{"formula": "Ru", "sg": "P6₃/mmc, #194", "case": "substitutional-interstitial Mn-O pair (Mn on the Ru site), 96-site supercell, 1.77 Å apart, sharing no host neighbours, O beside 3 Ru", "xc": "r²SCAN", "remark": "the functionals find different magnetic states", "Mn magnetic moment [μB]": 2.64, "O magnetic moment [μB]": 0.02}
{"formula": "W", "sg": "Pm-3n", "case": "Mn migration by the vacancy mechanism, on W's site, paired with a vacancy of W", "xc": "optB86b-vdW on r²SCAN geometries", "Mn magnetic moment at the saddle point [μB]": 0.75}